| Crystal | Symmetry | Method | Result |
|---|---|---|---|
| K2GePoO6 | R3 | r2SCAN | Po 6p orbital occupancy per atom 1.4; normalized first moment of the occupied Po 6p projected density of states about the VBM -4.02 eV; O 2p orbital occupancy per atom 5.0; normalized first moment of the occupied O 2p projected density of states about the VBM -1.54 eV |
| full-Heusler Li2TlBi | - | r2SCAN | Bi 6p orbital occupancy per atom 3.9; normalized first moment of the occupied Bi 6p projected density of states about the VBM -1.89 eV |
| CsAcF4 | P4/mmm | r2SCAN | Cs 5p orbital occupancy per atom 5.9; normalized first moment of the occupied Cs 5p projected density of states about the VBM -4.35 eV; Ac 6d orbital occupancy per atom 0.8; normalized first moment of the occupied Ac 6d projected density of states about the VBM -1.50 eV; Ac 5f orbital occupancy per atom 0.4; normalized first moment of the occupied Ac 5f projected density of states about the VBM -0.91 eV |
| Gd2(CO3)3 | I2_13 | r2SCAN | Gd 5d orbital occupancy per atom 1.1; normalized first moment of the occupied Gd 5d projected density of states about the VBM -3.04 eV; Gd 4f orbital occupancy per atom 7.1; normalized first moment of the occupied Gd 4f projected density of states about the VBM -2.27 eV; C 2p orbital occupancy per atom 1.4; normalized first moment of the occupied C 2p projected density of states about the VBM -5.29 eV |
| Sc2Rh5B2P | P4/mbm | r2SCAN | Sc 3d orbital occupancy per atom 1.8; DOS-weighted average of E − EF over occupied Sc 3d states -3.32 eV; Rh 4d orbital occupancy per atom 8.2; DOS-weighted average of E − EF over occupied Rh 4d states -3.60 eV; B 2p orbital occupancy per atom 2.5; DOS-weighted average of E − EF over occupied B 2p states -4.74 eV |
| ordered Hf0.5Ti0.5IrSb | Pm | r2SCAN | Hf 5d orbital occupancy per atom 3.0; normalized first moment of the occupied Hf 5d projected density of states about the VBM -2.54 eV; Ti 3d orbital occupancy per atom 2.8; normalized first moment of the occupied Ti 3d projected density of states about the VBM -1.72 eV; Ir 5d orbital occupancy per atom 8.1; normalized first moment of the occupied Ir 5d projected density of states about the VBM -3.01 eV |
| AgAu8Ge2 | C2/m | r2SCAN | Ag 4d orbital occupancy per atom 9.9; DOS-weighted average of E − EF over occupied Ag 4d states -4.54 eV; Au 5d orbital occupancy per atom 9.7; DOS-weighted average of E − EF over occupied Au 5d states -4.60 eV; Ge 4s orbital occupancy per atom 1.7; DOS-weighted average of E − EF over occupied Ge 4s states -8.47 eV |
| Ca4Y3ScSe8 | R-3m | r2SCAN | Y 4d orbital occupancy per atom 2.1; Sc 3d orbital occupancy per atom 1.9; DOS-weighted average of E − EF over occupied Sc 3d states -2.85 eV; Se 4p orbital occupancy per atom 5.0; DOS-weighted average of E − EF over occupied Se 4p states -4.83 eV |
| CaWN3 | C2/m | r2SCAN | W 5d orbital occupancy per atom 3.6; normalized first moment of the occupied W 5d projected density of states about the VBM -4.67 eV; N 2p orbital occupancy per atom 4.1; normalized first moment of the occupied N 2p projected density of states about the VBM -3.97 eV |
| C32H26N2O4 | P-1 | r2SCAN+rVV10 | C 2p orbital occupancy per atom 2.7; normalized first moment of the occupied C 2p projected density of states about the VBM -5.34 eV; H 1s orbital occupancy per atom 0.7; normalized first moment of the occupied H 1s projected density of states about the VBM -5.46 eV; O 2p orbital occupancy per atom 4.6; normalized first moment of the occupied O 2p projected density of states about the VBM -3.65 eV |
| Ba2B2O5 (barium pyroborate) | Immm | r2SCAN | Ba 5p orbital occupancy per atom 5.9; normalized first moment of the occupied Ba 5p projected density of states about the VBM -11.02 eV; B 2p orbital occupancy per atom 1.1; normalized first moment of the occupied B 2p projected density of states about the VBM -4.58 eV; O 2p orbital occupancy per atom 5.1; normalized first moment of the occupied O 2p projected density of states about the VBM -2.67 eV |
| Tl2HgCl3F | Immm | r2SCAN+rVV10 | Tl 6s orbital occupancy per atom 2.0; normalized first moment of the occupied Tl 6s projected density of states about the VBM -3.29 eV; Tl 6p orbital occupancy per atom 0.5; normalized first moment of the occupied Tl 6p projected density of states about the VBM -2.47 eV; Hg 5d orbital occupancy per atom 9.9; normalized first moment of the occupied Hg 5d projected density of states about the VBM -5.32 eV |
| Y3PdGe2 | Pnma | r2SCAN | Ge 4p orbital occupancy per atom 3.3; DOS-weighted average of E − EF over occupied Ge 4p states -2.26 eV |
| Sc3FeSn3 | C2/m | r2SCAN | Sc 3d orbital occupancy per atom 1.9; DOS-weighted average of E − EF over occupied Sc 3d states -1.55 eV; Fe 3d orbital occupancy per atom 6.8; DOS-weighted average of E − EF over occupied Fe 3d states -2.37 eV; Sn 5s orbital occupancy per atom 1.4; DOS-weighted average of E − EF over occupied Sn 5s states -7.82 eV |
| Ba2IrGa3 | P6_3/mmc | r2SCAN | Ga 4p orbital occupancy per atom 2.5; DOS-weighted average of E − EF over occupied Ga 4p states -2.48 eV |
| LaCoRhSn2 | P4/nmm | r2SCAN | La 5d orbital occupancy per atom 2.1; DOS-weighted average of E − EF over occupied La 5d states -2.40 eV; La 4f orbital occupancy per atom 0.2; DOS-weighted average of E − EF over occupied La 4f states -1.53 eV; Co 3d orbital occupancy per atom 7.9; DOS-weighted average of E − EF over occupied Co 3d states -1.67 eV |
| BaSn2O3 | Pnna | r2SCAN | O 2p orbital occupancy per atom 5.1; normalized first moment of the occupied O 2p projected density of states about the VBM -3.66 eV |
| RbPaVO4 | Imma | r2SCAN+U | Rb 4p orbital occupancy per atom 5.9; normalized first moment of the occupied Rb 4p projected density of states about the VBM -10.67 eV; Pa 6d orbital occupancy per atom 1.6; normalized first moment of the occupied Pa 6d projected density of states about the VBM -5.05 eV; Pa 5f orbital occupancy per atom 1.6; normalized first moment of the occupied Pa 5f projected density of states about the VBM -3.52 eV |
| LaNi2Au3 | P6/mmm | r2SCAN | Au 5d orbital occupancy per atom 9.6; DOS-weighted average of E − EF over occupied Au 5d states -5.14 eV |
| Cs2RbPuO5 | Immm | r2SCAN+U | Cs 5p orbital occupancy per atom 5.9; normalized first moment of the occupied Cs 5p projected density of states about the VBM -7.55 eV; Rb 4p orbital occupancy per atom 6.0; normalized first moment of the occupied Rb 4p projected density of states about the VBM -9.75 eV; Pu 6d orbital occupancy per atom 1.7; normalized first moment of the occupied Pu 6d projected density of states about the VBM -3.07 eV |
| SrAgIn3 | Cmcm | r2SCAN | Ag 4d orbital occupancy per atom 9.8; DOS-weighted average of E − EF over occupied Ag 4d states -5.17 eV; In 5s orbital occupancy per atom 1.2; DOS-weighted average of E − EF over occupied In 5s states -5.50 eV; In 5p orbital occupancy per atom 2.4; DOS-weighted average of E − EF over occupied In 5p states -2.67 eV |
| cubic ytterbium dihydride | - | r2SCAN | Yb 5d orbital occupancy per atom 1.7; DOS-weighted average of E − EF over occupied Yb 5d states -4.01 eV; Yb 4f orbital occupancy per atom 13.7; DOS-weighted average of E − EF over occupied Yb 4f states -0.59 eV; H 1s orbital occupancy per atom 1.1; DOS-weighted average of E − EF over occupied H 1s states -4.68 eV |
| LaBiRu2O7 | Imma | r2SCAN | Bi 6p orbital occupancy per atom 1.3; DOS-weighted average of E − EF over occupied Bi 6p states -5.20 eV; Ru 4d orbital occupancy per atom 5.9; DOS-weighted average of E − EF over occupied Ru 4d states -3.54 eV; O 2p orbital occupancy per atom 4.8; DOS-weighted average of E − EF over occupied O 2p states -4.41 eV |
| BaScSe2F | P4/mmm | r2SCAN | F 2p orbital occupancy per atom 5.6; normalized first moment of the occupied F 2p projected density of states about the VBM -5.80 eV |